Calculated properties

At the GGA-PBEsol level, SnZrTi<sub>2</sub>O<sub>8</sub> (No. 25) (at 3 GPa) shows a calculated bandgap energy of 2.3 eV.
At the GGA-PBEsol level, a freestanding sheet of MgCl<sub>2</sub> shows a calculated bandgap energy of 6.0 eV.